Computed values

The reaction Ru(tmm)(CO)3 → Ru(tmm)(CO)2* + CO (Ru(tmm)(CO)3 = tricarbonyl(trimethylenemethane)ruthenium) at a full inhibitor layer of methanesulfonic acid (bound by MeSO3H + OH* → CH3SO3* + H2O; 3.4 per nm²), less one molecule per cell, on amorphous SiO2 with 4.1 OH per nm² (1.45 nm² cell) was studied in r2SCAN+rVV10 (remark: not checked against measurements; one patch of a glass that a learned potential made; the slab has a lower form), where its transition-state level, with the zero of energy at the separated reactants equals 1.20 eV, its transition-state energy relative to the adsorbed state equals 2.04 eV and its change in transition-state energy on inhibition, inhibited minus uninhibited, most favourable site on each surface equals 0.17 eV.